First-principles data

With PET-OMAD-S+D3(BJ) (machine-learned potential), we obtain for CuAgCdSiS2Te2 (space group C2) a volume per atom of 23.3 Å³ per atom.
With PET-MAD-S 1.6 (machine-learned potential), we obtain for AlTlPo₂ (space group I4/mcm) a volume per atom of 34.7 Å³ per atom.
With GGA-PBEsol, we obtain for Sn₃Ti₃Zr₂Hf (space group Amm2) a volume per atom of 20.2 Å³ per atom.
Calculations on Al₂Ga₂PSb₃ (space group Cm) with r2SCAN meta-GGA yield a volume per atom of 27.0 Å³ per atom.
Calculations on RhPtCa₂Si₂ (space group P2₁/m) with MACE-MPA-0 (machine-learned potential) (remark: doubtful: it relaxed to a cell whose proportions differ from the given one's by over 8%) yield a volume per atom of 20.2 Å³ per atom.
With HSE06 hybrid DFT, we obtain for HgCd₂Mg₂S₅ (space group Cm) a volume per atom of 24.4 Å³ per atom.
With rVV10, we obtain for Ni₂Se₃S (space group C2/m) a volume per atom of 18.3 Å³ per atom.
Calculations on PbTaSeS (space group C2/m) with r2SCAN meta-GGA yield a volume per atom of 23.2 Å³ per atom.
Calculations on Mg2ZnHgSe2Te2 (space group Amm2) with HSE06 hybrid DFT yield a volume per atom of 29.4 Å³ per atom.
With SCAN, we obtain for Zr₆Hf₂ON (space group Fm-3m) a volume per atom of 18.5 Å³ per atom.
With r2SCAN+rVV10, we obtain for Al₃ZnTi₂ (space group P6₃/mmc) a volume per atom of 15.4 Å³ per atom.
With AM05, we obtain for InRh₃ (space group P6₃/mmc) a volume per atom of 14.8 Å³ per atom.
Calculations on Pd₂Co₅Fe (space group P3m1) with r2SCAN meta-GGA yield a volume per atom of 12.1 Å³ per atom.
With r2SCAN meta-GGA, we obtain for FrK2H3 (space group P-3m1) a volume per atom of 26.2 Å³ per atom.
With r2SCAN+D3(BJ), we obtain for Mo₂ZrHfO₁₀ (space group P-1) a volume per atom of 15.6 Å³ per atom.
With HSE06 hybrid DFT, we obtain for CaCs₂I₄ (space group I4/mmm) a volume per atom of 52.5 Å³ per atom.